DFT results

According to HSE06 hybrid DFT, a Si dangling bond (backed by three O) with As in place of the Si near the interface of SiO2 on Si(001) (distance from interface 1 into the amorphous SiO2: 3.1 Å) (remark: one site in one model; not checked against measurements) has a passivation reaction energy (negative if exothermic) exchanging atoms with grey As and Si (Fermi level at mid-gap of Si) of 1.61 eV.